Calculations on the band of the antisymmetric Ru-C stretch of C bonded to O and Ru (mixed with the torsion of OH bonded to Si; one mode per cell) at the reacting site after the step Ru(chd)(CO)3 → Ru(chd)(CO)2* + CO (chd = 1,3-cyclohexadiene) on α-cristobalite SiO2(101) with 4.9 single silanols per nm² (1.6 nm² cell) with PBEsol (remark: not checked against measurements; the product may have lower forms) yield an infrared intensity (per cell, field normal to the surface) of 0.3 km/mol.
With ωB97M-V/C-PCM//B3LYP-D4, we obtain for the splitting of the germanium–oxygen bond of Ge(OH)F2-OSiH3, a cluster mimicking the oxide formed from SiGe, by a water molecule in aqueous solution (neat H₂O, associative path, 3 added explicit H₂O) (remark: this method missed its lab check; in ωB97M-V/SMD it lies below a neighboring minimum, so is no barrier from that side) a Gibbs energy of the third transition state relative to the separated reactants (2 H transfers, 25 °C) of 18.3 kJ/mol and a Gibbs energy of the fourth transition state relative to the separated reactants (H transfer, 25 °C) of 14.7 kJ/mol.
Calculations on the reaction Cu(iPr-amd)* → Cu(CH3CH(CH3)NC(CH3)NC(CH3)CH3)* + H* on Cu(111) (iPr-amd: N,N'-diisopropylacetamidinate) with harmonic transition-state theory on RPBE//rev-vdW-DF2 yield a log10 of the reaction probability per collision from the gas (300 °C) of -0.9.
With ωB97M-V//r²SCAN+rVV10, we obtain for bare m-ZrO2(-111) with adsorbed SF4 (molecular adsorbate, areal density 0.75 nm⁻²) (remark: not checked against measurements; at best metastable, as a reacted form is lower in r2SCAN+rVV10) an adsorption energy (negative if bound) of -0.82 eV.
With B3LYP-D4/C-PCM, we obtain for F⁻-mediated splitting of Ge(OH)3-OGe(OH)3 (GeO2 model cluster) at its Ge–O bond under aqueous conditions (4 extra explicit H2O, [etchant] = 1 M, associative pathway) (remark: this method missed its lab check) a Gibbs energy rise at 25 °C (between the two points that set ωB97M-V's barrier) of 48.5 kJ/mol.
Calculations on an F atom (in C5HF6O2; bonded to C; one of 6 alike) of reacted hexafluoroacetylacetone (enol) (split into C5HF6O2 (on Zn) and H (on O)) on hydroxylated hexagonal (wurtzite) ZnO(10-10) with terminal OH at 3.0, bridging OH at 3.0 and H2O at 3.0 per nm² (surface concentration Γ = 0.75 nm⁻²) with HSE06 ΔSCF on r²SCAN+rVV10 geometries (remark: its lab check passed, but had no case like this; other products may be lower) yield a core-level F 1s binding energy (from the vacuum level of the adsorbate-free surface, calibrated to one measured line) of 693.24 eV.
With r2SCAN, we obtain for an O atom (bonded to 1 In and 2 Ga; 3.17 Å from the defect) at an O vacancy (charge 0; the missing O was bonded to 3 Ga; nearest metals Ga at 1.5 Å, In at 2.2 Å, Ga at 2.8 Å, Ga at 2.9 Å and Ga at 3.4 Å) in amorphous In-Ga oxide (In:Ga = 1:2) (remark: such values missed their lab check; a learned potential made the glass) a quadrupole coupling C_Q of ¹⁷O of 4.35 MHz and a field-gradient asymmetry η of 0.00.
With HSE06 on r²SCAN geometries, we obtain for an O atom (bonded to 1 In and 3 Zn at 1.91 to 2.08 Å) in amorphous In-Zn mixed oxide with a molar In-to-Zn ratio of 1:2 (no defects, quench #3) (remark: such values missed their lab check; a learned potential made the glass) a quadrupole coupling C_Q of ¹⁷O of 2.94 MHz.
With rev-vdW-DF2, we obtain for an ordered monolayer of the thiol C12H26S (R-SH → RS* + ½ H2, R = dodecyl) on clean NiAl(110) (grafting density 3.46 molecules/nm², 2 per simulation cell) (remark: this kind of calculation missed its lab check; such changes were mostly too negative) a change in work function on coating of -1.07 eV.
With HSE06, we obtain for lanthanum- and hydrogen-doped tetragonal ZrO2 (space group P42/nmc) with La on 3.12% of the cation sites and H on 1.56% of the anion sites (zero pressure, one Zr31LaO63H SQS) (remark: not checked against measurements) a mean optical permittivity of 4.73.
With r²SCAN molecular dynamics, we obtain for the As primary knock-on atom (PKA) in AlAs (F-43m) (primary knock-on atom with 4 bonds to Al, given 17.2 eV of kinetic energy along [0.17 -1 0.01], 48° from head-on with a bonded neighbor, aimed 1.6 Å wide of the Al atom 4.4 Å ahead, one 144-atom simulation at 0 K) a potential energy over the perfect crystal's (at 6.41 fs) of 0.94 eV, a potential energy over the perfect crystal's (at 8.15 fs) of 1.45 eV, a potential energy over the perfect crystal's (at 11.72 fs) of 2.58 eV, a potential energy over the perfect crystal's (at 19.39 fs) of 4.39 eV, a potential energy over the perfect crystal's (at 27.86 fs) of 5.76 eV and a potential energy over the perfect crystal's (at 39.62 fs) of 7.84 eV.
With r2SCAN, we obtain for an O atom (bonded to 3 In and 1 Zn; 3.84 Å from the defect) at interstitial H (charge -1; as a hydroxyl; nearest metals In at 2.4 Å, In at 2.7 Å, In at 2.8 Å, Ga at 2.9 Å and In at 3.4 Å) in amorphous oxide with a metal composition of In:Ga:Zn = 10:1:1 (remark: such values missed their lab check; a learned potential made the glass; the structure isn't a minimum in HSE06; it may ionize in a larger cell; metals trap two of the electrons, and in HSE06 such forms are almost never as stable as charge +1; includes a lasting rearrangement of the glass) a quadrupole coupling C_Q of ¹⁷O of 3.55 MHz and a field-gradient asymmetry η of 0.41.
With RPBE, we obtain for Sc at the coincidence-site interface joining Mo(110) to TiN(001) (1 solute per 0.84 nm², 12:10 surface unit cell match, twist angle 26.2°, TiN strain -1.9% and -4.1%) (remark: not checked against measurements; an idealized interface, with no sites tried inside the TiN) a segregation energy from a substitutional site in bulk Mo (negative if bound) (most stable site) of -0.79 eV.
With HSE06-D3//r²SCAN+rVV10, we obtain for AlEt3 adsorbed on bare MgO(100) (molecular adsorbate, areal density 0.71 nm⁻²) (remark: not checked against measurements; counts from the monomer, though the vapour can be largely dimers) an adsorption energy (negative if bound) of -2.47 eV.
Calculations on a single Zn adatom on the Mo(100) surface with PBEsol yield a distance to the nearest Mo atom (at its lowest site) of 2.65 Å, a height above the clean surface's outermost atom (at its lowest site) of 1.36 Å, a Bader charge (at its lowest site) of -0.29 e and a magnitude of its Hirshfeld spin moment (at its lowest site) of 0.00 μB.
Calculations on gaseous CoCp(C2Me2)(CO)⁺ (doublet, cation of: (2-butyne)(carbonyl)(cyclopentadienyl)cobalt) with ωB97X-D3(BJ) yield a Hirshfeld charge on the Co atom of 0.19 e, a Hirshfeld charge on the cyclopentadienyl ligand of 0.32 e, a Hirshfeld charge on the 2-butyne ligand of 0.33 e, a Hirshfeld charge on the carbonyl ligand of 0.16 e, a Hirshfeld spin population on the Co atom of 0.97 and a Hirshfeld spin population on the cyclopentadienyl ligand of 0.00.
With r²SCAN on HSE06 geometries, we obtain for Co on C's site in C (Fd-3m) (charge -2, spin 3/2, about Td symmetry, nucleus: C with 4 C at 1.54 Å, 3.56 Å from the atom with the most spin, mean of 6 alike) (remark: in a test radical the isotropic part was over 25% off the all-electron value) an isotropic ¹³C hyperfine coupling a of -0.56 MHz and an axial ¹³C hyperfine coupling b (A∥ = a + 2b) of 0.36 MHz.
With TASK on r²SCAN+rVV10 geometries, we obtain for an MFM capacitor at 0 V (ferroelectric: Pca21 Hf0.5Zr0.5O2 (111), both electrodes: Rh (111)) (6 cation planes thick, ordered alloy, fcc Rh strained to fit the film, abrupt single-domain model, polarization counted from cubic fluorite, with 1/2 O removed for each outermost cation at its top interface, polarized toward the top interface) (remark: not checked against measurements) an out-of-plane electric field in the film (negative if it opposes the polarization) of -1.0 MV/cm.
Calculations on Be on Sn's site in rutile SnO2 (P42/mnm) with G0W0 from r²SCAN + r²SCAN relaxation energies (remark: the host's gap may be too narrow; the carriers probably lie mostly on the host's atoms; not converged with the cell's size; not checked against measurements) yield a transition level above valence band (+2/+1) of 1.11 eV.
Calculations on an O atom (of a hydroxyl; neighbours Ga at 1.92 Å (which has 5 O), Ga at 1.94 Å (4 O); H at 0.988 Å; 0.99 Å from the defect) at an O vacancy holding two H (charge +2; as one H on metal and a hydroxyl; the missing O was bonded to 3 Ga; nearest metals Ga at 1.9 Å, Ga at 2.0 Å, Ga at 2.1 Å, Zn at 3.0 Å and Ga at 3.1 Å) in amorphous Ga-Zn mixed oxide with a molar Ga-to-Zn ratio of 5:1 with LAK ΔSCF on r²SCAN geometries (remark: a learned potential made the glass; without the cell's charged background, about 0.2 eV higher per unit of positive charge) yield a core-level O 1s binding-energy shift (relative to its element's mean in the defect-free film) of 1.30 eV.
Calculations on one HF molecule in borosilicate glass with four B to 15 Si (modelled as Si30B8O72) (at one cell's bottleneck, in a ring of 8 Si and 8 O atoms, centred 2.22 Å from the nearest atom of the undisturbed glass, closest contact H to O 1.70 Å, at the transition state) with r²SCAN+rVV10 (remark: the glass is a bond-switching model) yield a Bader charge of the molecule of -0.04 e, a bond length in the molecule of 0.950 Å, a largest displacement of an atom of the glass of 0.44 Å and a strain energy of the glass of 0.28 eV.
With r2SCAN, we obtain for Ti2AlN (P63/mmc) (MAX-phase structure, in tension along [2-1-10], other stresses relaxed) a true tensile stress (at 15% tensile strain) of 27.8 GPa and a true tensile stress (at 17.5% tensile strain) of 30.4 GPa.
With transition-state theory on rev-vdW-DF2//r²SCAN+rVV10, we obtain for the ligand transfer F* + SiBr4 → Br* + SiFBr3, which hands Br to a top Hf atom (originally bonded to 6 F) on HfF4 in amorphous form (1.39 nm² surface cell) (remark: r2SCAN+rVV10 missed its lab check on barriers; one site of one small amorphous model) a log10 of the rate of crossing the barrier in s⁻¹ (from the gas at 1 Torr, per free site, 150 °C) of -4.7, a log10 of the rate of crossing the barrier in s⁻¹ (from the gas at 1 Torr, per free site, 250 °C) of -3.9, a log10 of the rate of crossing the barrier in s⁻¹ (from the gas at 1 Torr, per free site, 350 °C) of -3.4, a log10 of the rate constant of crossing the barrier in s⁻¹ (from the adsorbed state, 150 °C) of 3.8, a log10 of the rate constant of crossing the barrier in s⁻¹ (from the adsorbed state, 250 °C) of 5.3 and a log10 of the rate constant of crossing the barrier in s⁻¹ (from the adsorbed state, 350 °C) of 6.4.
With PBEsol + Landauer transport, we obtain for Mg substituting for Ru at the Σ3 (111)[1-10] symmetric tilt grain boundary in CsCl-type RuAl (1.62 solute atoms per nm²) (remark: the same calculation in r2SCAN missed its lab check on pure metals' clean boundaries; may not be converged) a specific resistance added to the clean boundary's of 0.090 fΩ m², a specific resistance of 1.59 fΩ m², a mean electron reflection probability of 68.7 % and a Landauer conductance per area of 0.4322 ×10¹⁵ S/m².